Compound  Space group  Case  Theory  Result
Hf2PSe2  R-3m  sheet, 1 layer  r2SCAN+D3(BJ)  average DOS within approximately ±0.2 eV of the Fermi level 0.294 states/eV per atom
Co3Pt3Ni2(100)  Immm  9.1 Å thick film  r2SCAN  average DOS within approximately ±0.2 eV of the Fermi level 0.866 states/eV per atom; spin polarization near the Fermi level -71.66 %; maximum local spin moment 2.230 Bohr magnetons